Simulation summary

Task: estimate the r2SCAN+U result for RbCeCoO4 (P21/m, No. 11).
Answer: average cobalt spin moment with its induced spin polarisation included 4 μB

Task: estimate the r2SCAN+rVV10 result for Pr2Co2I (P63/mmc, No. 194).
Answer: plasma frequency ω_p 2.20 eV, root mean square (RMS) electron velocity on the Fermi surface 2.99 ×10⁵ m/s, ρ_0 × λ 34.6 ×10⁻¹⁶ Ω m², lowest plasma frequency ω_p 1.58 eV, largest principal plasma frequency 2.45 eV and ρ × λ (best axis) 29.1 ×10⁻¹⁶ Ω m²

Task: estimate the r2SCAN result for Fe2Pt (C2/m).
Answer: DOS(E_F) 0.66 per eV per atom

Task: estimate the r2SCAN result for Sb-121 Mossbauer data on LiGaGe-type lithium zinc antimonide.
Answer: δ_IS (Sb, rel. to InSb) 1.29 mm/s, quadrupole coupling eQV_zz at the Sb site -1.10 mm/s, principal component of the electric field gradient at the antimony site 2.51 ×10²¹ V/m² and EFG asymmetry parameter η at the Sb site 0.00